Computed values

Task: estimate the r2SCAN result for Hf3TiO8 (space group I-42m).
Answer: depth of the self-trapped hole's level 1.71 eV, hole self-trapping energy 0.51 eV and depth of the level of a hole self-trapped on O 1.71 eV

Task: estimate the r2SCAN result for Al2Si2O7 (space group C2/c).
Answer: depth of the self-trapped hole's level 2.47 eV and hole self-trapping energy 0.95 eV

Task: estimate the r2SCAN+rVV10 result for Ba₃Te₄O₁₁ (space group P-1).
Answer: depth of the self-trapped hole's level 2.13 eV and hole self-trapping energy 0.743 eV

Q: What does r2SCAN give for MoSb₂O₆ (space group P-1)?
A: The depth of the self-trapped hole's level is 1.21 eV and the hole self-trapping energy is 0.39 eV.

Task: estimate the r2SCAN result for Cu₃Ta₇O₁₉ (space group P6₃/m).
Answer: depth of the self-trapped hole's level 0.74 eV and hole self-trapping energy 0.26 eV

Task: estimate the r2SCAN result for Cs2NaSmF6 (space group Fm-3m).
Answer: depth of the self-trapped hole's level 4.75 eV, hole self-trapping energy 1.83 eV and hole hopping barrier 0.20 eV

Q: What does r2SCAN+rVV10 give for BC₁₈O₂F₁₅ (space group P-1)?
A: The depth of the self-trapped hole's level is 0.56 eV and the hole self-trapping energy is 0.273 eV.

Q: What does r2SCAN give for CaAl₄O₇ (space group C2/c)?
A: The depth of the self-trapped hole's level is 2.52 eV and the hole self-trapping energy is 0.941 eV.

Task: estimate the r2SCAN result for Zn2SiO4-III (space group Pnma).
Answer: depth of the self-trapped hole's level 1.86 eV and hole self-trapping energy 0.565 eV

Task: estimate the r2SCAN+rVV10 result for RbNd₂CuS₄ (space group Cmcm).
Answer: depth of the self-trapped hole's level 0.36 eV and hole self-trapping energy 0.08 eV

Q: What does r2SCAN+rVV10 give for Na₄OBr₂ (space group I4/mmm)?
A: The depth of the self-trapped hole's level is 1.53 eV and the hole self-trapping energy is 0.624 eV.

Task: estimate the r2SCAN+rVV10 result for α-KHF2 (space group I4/mcm).
Answer: depth of the self-trapped hole's level 5.62 eV and hole self-trapping energy 2.484 eV

Task: estimate the r2SCAN+rVV10 result for S₂O₅F₂ (space group P-42₁c).
Answer: depth of the self-trapped hole's level 2.36 eV and hole self-trapping energy 0.971 eV

Task: estimate the r2SCAN result for BaGa₂SiS₆ (space group P1).
Answer: depth of the self-trapped hole's level 1.15 eV and hole self-trapping energy 0.43 eV

Task: estimate the r2SCAN result for Sc₃RhO₆ (space group R-3).
Answer: depth of the self-trapped hole's level 1.03 eV and hole self-trapping energy 0.42 eV

Q: What does r2SCAN give for Sr₆HfO₈ (space group Fm-3m)?
A: The depth of the self-trapped hole's level is 1.70 eV and the hole self-trapping energy is 0.62 eV.